Simulation summary

With r²SCAN + T-matrix, we obtain for interstitial Cu (Cu_i) in zinc-blende BP [F-43m, no. 216] (charge +1) (remark: not checked against measurements) a lowest resonance frequency in phonon scattering from the phase shifts, including broad resonances of 3.8 THz. With r²SCAN on HSE06 geometries, we obtain for a complex of Ca at the Hf position and Nb at the Hf position (CaHf–NbHf) in monoclinic HfO2 (charge -2, spin 1/2, about C1 symmetry, nucleus: Hf with 7 O at 2.04 to 2.24 Å, 3.59 Å from the atom with the most spin) (remark: hardly checked against measurements for such a metal; the isotropic part lacks core polarization) an isotropic hyperfine coupling constant of ¹⁷⁷Hf of 4.83 MHz and a ¹⁷⁷Hf anisotropic hyperfine parameter b (A∥ = a + 2b) of 0.22 MHz. Calculations on an O vacancy with added 2 F near the interface of amorphous HfO2 on amorphous InGaZnO4 (2.0 Å into the amorphous InGaZnO4 from interface 2) with HISS (remark: one site in one model; a metastable level in HSE06; the same calculation in HSE06 missed its lab check) yield a +1/0 CTL referenced to the VBM of amorphous InGaZnO4 of 2.20 eV. Calculations on PtO(cod) adsorbed on Pt(111) (cod: 1,5-cyclooctadiene) with rev-vdW-DF2 (remark: this method missed its lab check) yield a formation energy w.r.t. Pt(s) + CH4(g) + H2O(g) + H2(g) of 7.61 eV. Calculations on Ag at the Si position (AgSi) in β-N4Si3 (charge +1, spin 2, about Cs symmetry, nucleus: Ag with 4 N at 2.02 to 2.05 Å, part of the defect, 2.03 Å from the atom with the most spin) with HSE06 (remark: transition-metal guests' couplings missed their lab check; the ground state is unsure; the orbital term is left out, and may be large) yield an axial component b of the ¹⁰⁷Ag hyperfine tensor (A∥ = A_iso + 2b) of -1.71 MHz. With HSE06, we obtain for a complex of Ge at the Ga position and Mn at the Ga position (GeGa–MnGa) in GaN (charge 0, spin 5/2, about C1 symmetry, nucleus: Ga with 4 N at 1.91 to 1.96 Å, 3.18 Å from the atom with the most spin, the higher in isotropic coupling's size of 2 such) (remark: the isotropic part lacks core polarization) a Fermi contact term for ⁶⁹Ga of 8.80 MHz and a Ga-69 dipolar hyperfine constant A_dip (A∥ = A_iso + 2A_dip) of 0.65 MHz. Calculations on the reaction Al(Me-amd)(CH3)* → Al(Me-amd)* + CH3* on Al-terminated Ni2Al3(10-11) (Me-amd: N,N'-dimethylacetamidinate) with optB88-vdW//rev-vdW-DF2 (remark: the same calculation in rev-vdW-DF2 missed its lab check; the saddle has no imaginary mode on a rigid slab) yield an Ea from the adsorbed reactant of 1.48 eV. Calculations on a Cl atom (bonded to Si of the surface) of reacted SiCl4 (split into Cl3Si (on Si) and Cl (on Si)) on Si(111)-2×2 with adatoms plus rest atoms, clean (coverage 0.65 per nm²) with r²SCAN+rVV10 (remark: the real surface's full reconstruction is left out; other products may be lower) yield a Cl–Si(surf) bond length of 2.07 Å and a height h above the top non-H atom of the adsorbate-free slab of 2.3 Å. Calculations on a complex of Ga at the Si position and a Si-on-C antisite defect (GaSi–SiC) in 4H-CSi (4H polytype, charge 0, spin 1/2, on the hexagonal site of Si and the quasi-cubic site of C, about Cs symmetry, nucleus: Ga with 3 C at 1.95 to 1.96 Å and 1 Si at 2.29 Å, part of the defect, 2.29 Å from the atom with the most spin) with HSE06 (remark: the isotropic part lacks core polarization) yield a Fermi contact term for ⁶⁹Ga of -58.8 MHz and a Ga-69 dipolar hyperfine constant A_dip (A∥ = A_iso + 2A_dip) of 74.4 MHz. With r2SCAN, we obtain for CdTe (space group F-43m) doped with 9.0×10²⁰ cm⁻³ Na occupying 6.25% of the Cd sublattice (periodic array of neutral dopants, at the undoped r2SCAN+rVV10 lattice, no spin-orbit coupling) (remark: the same calculation in HSE06 missed its lab check) a theoretical band gap change of the undoped host at the same hole concentration in a jellium background of 0.028 eV, an optical band gap widening (undoped host, same hole concentration, jellium background) of 0.413 eV, a Drude effective mass of the pure host with as many valence-band holes on a homogeneous negative background of 0.644 m0 and an unscreened plasma frequency ħω_p (undoped host, same hole density, compensating jellium) of 1.39 eV. With DD-PBE0 on HSE06 geometries, we obtain for a complex of C at the N position and Li at the Al position (CN–LiAl) in AlN (charge -2, spin 1/2, about C3v symmetry, nucleus: Al with 4 N at 1.90 to 1.94 Å, 2.8 Å from the atom with the most spin) a ²⁷Al quadrupolar coupling constant of 5.28 MHz and a Voronoi spin population of the atom of 0.012 electrons. With rev-vdW-DF2, we obtain for solid Os(C9H12)(acac)2 (C9H12 has SMILES C1=CC2CC=CC(C1)C2) (molecular crystal, space group P-1, 2 formula units per primitive cell, hypothetical packing copied from the Ru analogue) (remark: this method missed its lab check on differences between like compounds; melting and decomposition are ignored; this method overstates metal-organics' vapor pressures, on average over tenfold; this functional's sublimation energies depend on the pseudopotentials) a log10 VP (Pa, 25 °C) of -5.4, a log10 VP (Pa, 125 °C) of 0.4, a log10 VP (Pa, 175 °C) of 2.3, a log10 VP (Pa, 225 °C) of 3.9 and a sublimation temperature at 1 Torr vapor pressure of 442 K. With PBEsol on r²SCAN geometries, we obtain for an excess W atom dissolved in fluorosilicate glass (SiOF) at 7% F (charge +1, mean over cells) (remark: not checked against measurements; the glass is a bond-switching model; a lower path may be missing) a diffusion barrier for 10 Å of travel starting at the global-minimum site of 2.03 eV. With r²SCAN+rVV10, we obtain for a freestanding (110)-oriented monoclinic Hf0.5Zr0.5O2 (P21/c) thin film with a thickness of 8 cation layers (Hf and Zr in alternate planes, with 3 HCl taken up on each face per 38 Å² cell) (remark: not checked against measurements; sensitive to the arrangement of H) a mean bond length of Cl bound to 1 cation (at the face with the higher vacuum level) of 2.50 Å, a mean Bader charge of Cl bound to 1 cation (at the face with the higher vacuum level) of -0.66 e, an average M–Cl_2c bond length at the higher-vacuum-level surface of 2.56 Å, a mean Bader charge on Cl atoms coordinated to 2 cations on the higher-vacuum-level face of -0.67 e, an average M–O_3c bond length at the higher-vacuum-level surface of 2.08 Å and a mean Bader charge on O atoms coordinated to 3 cations on the higher-vacuum-level face of -1.29 e. Calculations on the reaction C=C + HBr → C(Br)-CH of one molecule with one C=C bond in amorphous hydrogenated carbon (a-C:H) containing 36 at.% hydrogen (C96H54 model) (at one 1.32 Å bond picked as typical, with the attacked C bonded to 3 C, and the double bond's other C to 3 C at angles of 116° and 126° to the bond, at the transition state) with r²SCAN+rVV10 (remark: the glass is a bond-switching model) yield a partial charge of the attacked carbon from Bader analysis of 0.00 e, a Bader atomic charge of the other C in the double bond of 0.00 e, a net Bader charge on the reacting molecule's Br of -0.21 e and a Bader charge on the transferred H atom of 0.07 e. Calculations on the reaction 5 HfBr4(g) + 8 SiHCl3(g) + 10 H2(g) → Hf5Si4(s) + 4 SiCl4(g) + 20 HBr(g) + 8 HCl(g) with RPBE//rev-vdW-DF2 (remark: this method missed its lab check, putting depositions too far uphill) yield a ΔEel for the reaction of 26.70 eV, a reaction free energy at 200 °C with each gas at 1 bar of 20.93 eV, a reaction free energy at 300 °C with each gas at 1 bar of 19.80 eV and a reaction free energy at 400 °C with each gas at 1 bar of 18.70 eV. Calculations on a freestanding 1.76 nm thick membrane with (0001) surface orientation, made of hexagonal NbSi2 [P6222, no. 180] (8 atomic layers, 300 K, current along [11-20]) with RPBE on rescaled r²SCAN geometries (remark: not checked against measurements) yield a ballistic Landauer conductance per unit width at μ − EF = -0.2 eV of 9.08 G₀/nm, a ballistic Landauer conductance per unit width at μ − EF = -0.1 eV of 9.33 G₀/nm, a ballistic Landauer conductance per unit width at μ − EF = +0.1 eV of 9.66 G₀/nm and a ballistic Landauer conductance per unit width at μ − EF = +0.2 eV of 9.42 G₀/nm. Calculations on W-site Sn in amorphous W39Si23N38 (mean over sites) with PBEsol on r²SCAN geometries (remark: not checked against measurements; a learned potential made the glass; only 2 sites gave a value; sites were chosen for an easy hop of the host's atom) yield a binding energy to a neighboring W vacancy (positive = attractive) of 0.50 eV. Calculations on a Ga atom (bonded to 3 C, and to O of the surface) of intact adsorbed Ga(tBu)3 on (101) surface of α-cristobalite SiO2 with a single-silanol density of 4.9 nm⁻² (coverage 0.61 per nm²) with HSE06 ΔSCF on r²SCAN+rVV10 geometries (remark: not checked against measurements) yield a core-level Ga 2p3/2 binding-energy shift (relative to Ga bonded to 3 C in gaseous Ga(tBu)3) of -1.06 eV. Calculations on a shorted MIM capacitor with a wurtzite Al0.67Sc0.33N(0001) dielectric and Pt(111) electrodes (8 cation planes thick, ordered alloy with zigzag chains of the rarer cation, fcc Pt strained to fit the film, abrupt single-domain model, with 1 N removed and 1 O added for each outermost cation at its top interface, at the top electrode) with LDA on r²SCAN+rVV10 geometries (remark: the same calculation in r2SCAN+rVV10 missed its lab check; a band edge is near the Fermi level in r2SCAN+rVV10, so carriers may spill into the film; includes any change in the interface's bonding) yield a Φn(P away from electrode) − Φn(P toward electrode) of 1.74 eV. Calculations on an O atom (neighbours Ga at 1.95 Å (which has 4 O), Zn at 2.04 Å (4 O), In at 2.20 Å (5 O), In at 2.29 Å (7 O); 2.91 Å from the defect) at an O vacancy holding one H (charge -1; as H on metal; the missing O was bonded to 1 In, 1 Ga and 2 Zn; nearest metals Ga at 1.8 Å, Zn at 1.8 Å, In at 2.4 Å, Zn at 2.4 Å and Ga at 2.6 Å) in a-In–Ga–Zn–O with cation ratio In:Ga:Zn = 3:2:1 with r²SCAN ΔSCF (remark: not checked against measurements; a learned potential made the glass; it may ionize in a larger cell; metals trap two of the electrons, and in HSE06 such forms are almost never as stable as charge +1; without the cell's charged background, about 0.2 eV higher per unit of positive charge) yield an EB(O 1s) − ⟨EB(O 1s, defect-free film)⟩ of 0.06 eV. Calculations on one Ta atom on free-standing monolayer 1H-MoSe2 with two neighbouring empty Se columns with rev-vdW-DF2 on r²SCAN+rVV10 geometries (remark: the same calculation in r2SCAN+rVV10 missed its lab check) yield a saddle-point energy for permeation relative to the free atom of -6.83 eV and an energy of the penetration transition state referenced to the adatom on the pristine sheet of -4.49 eV. Calculations on a complex of Ge at the La position and Si at the La position (GeLa–SiLa) in A-La2O3 (charge +1, spin 1/2, about C1 symmetry, nucleus: O with 1 Ge at 1.87 Å and 5 La at 2.76 to 3.01 Å, 1.87 Å from the atom with the most spin) with PBEsol on HSE06 geometries (remark: this charge is never the stable one) yield an isotropic hyperfine interaction with the oxygen-17 nucleus of -41.2 MHz, an anisotropic ¹⁷O hyperfine coupling constant b (A∥ = a + 2b) of -20.5 MHz, an oxygen-17 quadrupole coupling constant (QCC) of -4.26 MHz and a Voronoi spin population of the atom of 0.135 electrons. With PBEsol, we obtain for zinc atoms randomly occupying molybdenum lattice sites in cubic Mo [Im-3m, no. 229] (12.0 per 100 lattice sites) a g(EF), electronic density of states per atom at the Fermi level of 0.61 states/(eV atom). Calculations on As at the Ga position (AsGa) in GaP (charge +2, atom: As with 4 P at 2.35 Å, part of the defect) with r²SCAN ΔSCF (remark: such values missed their lab check; metastable, as the same atoms form a lower defect; one k-point can split like atoms by about 0.3 eV; less sure, as charge may have moved towards the hole) yield an As 3d core-level binding energy shift relative to substitutional As on the Ga site in charge state 0 of 2.01 eV and a final-state contribution to the As 3d core-level shift relative to As on the Ga site in charge state 0 of -0.12 eV. With LAK with a full core hole on r²SCAN geometries, we obtain for an O atom (neighbours Zn at 1.95 Å (which has 4 O), Zn at 2.00 Å (4 O), In at 2.10 Å (5 O), Zn at 2.45 Å (3 O); 3.34 Å from the defect) at an O vacancy (charge 0; the missing O was bonded to 1 In and 2 Zn; nearest metals Zn at 1.6 Å, Zn at 1.6 Å, In at 1.9 Å, Zn at 3.3 Å and Zn at 3.4 Å) in a-InZnO (In:Zn = 1:2) (remark: such values missed their lab check; a learned potential made the glass) an E_onset(with defect) − E_onset(without defect) for the same atom's O K-edge absorption of -0.36 eV and a change in oxygen K-edge X-ray absorption centroid energy from that of the same atom without the defect of 0.03 eV. Calculations on the band of the antisymmetric C-H stretch of CH3 bonded to N (the higher in wavenumber of 2 such; 2 modes per cell) at the reacting site before the step O-H* + O-SiMe2(NMe2)* → (O)2SiMe2* + HNMe2 (earlier: SiMe2(NMe2)2 binds at O-H and loses NMe2 as HNMe2) on amorphous InGaZnO4 surface with 6.9 OH groups per nm² (1.2 nm² cell) with r²SCAN+rVV10 (remark: such values missed their lab check in r2SCAN+rVV10; one small patch, and a learned potential made the glass) yield a ν̃_harm of the band's lowest-wavenumber component of 3082 cm⁻¹ and a harmonic wavenumber of the highest mode in the band of 3110 cm⁻¹. With CCSD(T)//ωB97X-D3(BJ), we obtain for the protolytic elimination of HF from WOF4 + PH3 to form WO(PH2)F3 in the gas phase (remark: the same calculation in ωB97M-V missed its lab check on transition metals' reaction enthalpies) a heat of reaction ΔH at 298 K of 99.7 kJ/mol. With rev-vdW-DF2, we obtain for bilayer CdI2 (parallel, AbC BcA stacking) (sites lettered from the bottom, anions in capitals) (remark: not checked against measurements; sensitive to the choice of valence shells) an interlayer sliding energy measured from the AbC AbC registry of 4.51 meV per unit cell and a vertical distance between the nearest atomic planes of adjacent layers of 3.441 Å. With PBEsol, we obtain for Ta-site Ar impurity at the mixed dislocation (b = 1/2⟨111⟩, character angle 71°) in cubic Ta [Im-3m, no. 229] (Burgers vector 1/2⟨111⟩, line along ⟨111⟩, glide plane (110), one defect per 8.5 Å of line) a distance between Ar and its closest neighboring atom at the core of 2.51 Å, a net charge of Ar at the dislocation core from Löwdin population analysis of 0.58 e, a core-centre distance of the minimum-energy site of 1.0 Å and an excess Voronoi cell volume at its preferred segregation site in the solute-free core of -4.3 %. Calculations on the aqueous cleavage of the Sn-O bond of Sn(CH3)2(OH)-OSn(OH)2CH3 (a cluster model of a tin-oxo resist) by F⁻ (3 further explicit waters, etchant at 1 mol/L, a path on which the metal first binds the new group) with PBE0-D3(BJ)/SMD//B3LYP-D4 (remark: this method missed its lab check; rough, as its top isn't a saddle; the metal has fewer neighbors than in many solids, so may react far more easily than its film; the metal may hold too few waters; ωB97M-V's barriers on metals are below measured ones; forms with a further bridge, which can be much lower, were left out) yield a Gibbs free energy of activation ΔG‡ at 25 °C for the greatest climb from the reactants or any previously reached minimum of 31.2 kJ/mol and a log10 of the Eyring rate constant per bond (s⁻¹) at 25 °C and 1 M etchant of 7.3. With PBE0-D3(BJ)//ωB97X-D3(BJ), we obtain for gas-phase protolytic ligand exchange between VCl4 and (CH3)3CNH2 forming V((CH3)3CNH)Cl3 and HCl (remark: the same calculation in ωB97M-V missed its lab check on transition metals' reaction enthalpies) a heat of reaction ΔH at 298 K of -3.6 kJ/mol.